Simulation summary

According to r²SCAN, the (101) surface of InBi [P4/nmm] (3.5 Å film) (remark: doubtful) has a near-Fermi-level density of states (DOS, window half-width ≈ 0.2 eV) of 0.334 states/eV per atom.
According to GGA-PBEsol, Pb2Sn2S2TeSe [C2/m] (remark: doubtful: the cell and its end members may not have kept one structure) has a ΔE_mix vs. R-3m PbSnSSe and R-3m PbSnSTe of 10.67 meV/atom.
At the HSEsol level, a sheet of Hf3TiSe8 [P2/m] (2 layers) shows a calculated band gap E_g of 0.73 eV.
At the r²SCAN level, a neutral Ti-on-Te antisite in Ti3Te [Pm-3n] (32-atom cell) shows a near-Fermi-level density of states (DOS, window half-width ≈ 0.4 eV) of 1.321 states/eV per atom.